* Hf₂ZrNbN₄ (P2/m, #10), (001)-plane biaxial strain: +1.2%: PBE longest distance from Hf to its first shell of neighbours 2.246 Å, strain normal to the (001) plane -1.078 %
* Si2CGe (R3m): LDA density of states at the Fermi level 0.193 states/eV per atom, mean Fermi velocity 7.901 10⁵ m/s